{"formula": "AcFeH6Li", "sg": "P3m1, no. 156", "xc": "r2SCAN", "formation energy [eV/atom]": -0.4}
{"formula": "Cd2FeHgTe4", "sg": "Pmm2", "xc": "r2SCAN", "magnetic moment [μB/atom]": 0.0}
{"formula": "Co2Fe3MnPd2", "sg": "Amm2, no. 38", "case": "under 15 GPa pressure", "xc": "CHGNet 0.3.0 (machine-learned potential)", "remark": "doubtful: it relaxed to a cell whose proportions differ from the given one's by over 8%", "volume [Å³/atom]": 11}
{"formula": "C2O6P2Te2", "sg": "C2/c, no. 15", "case": "under 6 GPa pressure", "xc": "r2SCAN+D3(BJ)", "density of states within about 0.4 eV of the Fermi level [states/eV per atom]": 0.133}
{"formula": "URh2Si2", "sg": "I4/mmm", "case": "+3.6% biaxial strain in the (110) plane, other dimensions held", "xc": "HSE06", "magnetic moment [μB/atom]": 0.0}
{"formula": "Co2Fe3", "sg": "P-3m1, no. 164", "case": "(0001) plane strained biaxially by -4.5%", "xc": "LDA", "density of states within about 0.2 eV of the Fermi level [states/eV per atom]": 1.091, "spin polarisation near the Fermi level [%]": -17.21, "largest spin moment on one atom [μB]": 2.505}
{"formula": "C11H20P2O3", "sg": "P1, no. 1", "xc": "r2SCAN+D3(BJ)", "remark": "doubtful: the cell isn't fully relaxed", "calculated smallest direct gap [eV]": 3.526}
{"formula": "AlIrO4", "sg": "I4_1md, no. 109", "xc": "r2SCAN", "lattice constant a [Å]": 6.271, "lattice constant c [Å]": 5.979, "density [g/cm³]": 8.001, "mean distance to the nearest neighbour [Å]": 1.890}
{"formula": "CCo2MgRh", "sg": "P4/mmm, no. 123", "case": "(001) plane strained biaxially by +2.25%", "xc": "r2SCAN", "remark": "doubtful", "volume [Å³/atom]": 12}
{"formula": "SnGe2SSe2", "sg": "P3m1", "xc": "PBEsol", "remark": "doubtful: the cell is unstable against strain in DFT", "elastic constant C11 [GPa]": 108.2, "elastic constant C12 [GPa]": 24.16, "elastic constant C13 [GPa]": 32.70, "elastic constant C33 [GPa]": 55.69, "elastic constant C44 [GPa]": 5.00}
{"formula": "2H-NbSe2", "xc": "rVV10", "remark": "doubtful: a label or description may not fit the structure that was computed", "density of states within about 0.2 eV of the Fermi level [states/eV per atom]": 1.012, "shear modulus (Hill average) [GPa]": 18.63, "Young's modulus (Hill average) [GPa]": 49.20, "energy relative to the octahedral (1T) structure [meV/atom]": -18.55}
{"formula": "CsNa2P", "sg": "R3m, no. 160", "xc": "SevenNet-0 (machine-learned potential)", "bulk modulus [GPa]": 14}
{"formula": "Al3GaP2Sb2", "sg": "Cm, no. 8", "case": "(001) plane strained biaxially by +3%", "xc": "PBEsol", "energy relative to the unstrained cell [meV/atom]": 15.62, "mean in-plane stress, positive in tension [GPa]": 3.308}
{"formula": "ordered In0.25Ga0.75S", "sg": "R3m, no. 160", "case": "under 2 GPa pressure", "xc": "MS0", "electron effective mass [m_e]": 0.56}
{"formula": "CoIr3", "sg": "I4/mmm, no. 139", "case": "+2% [001] uniaxial strain, lateral dimensions fixed", "xc": "PBEsol", "magnetic moment [μB/atom]": 0.3}
{"formula": "CBrN", "sg": "Pmmn", "case": "+1.6% biaxial strain in the (010) plane", "xc": "DD-r2SCANH", "calculated smallest direct gap [eV]": 8.787}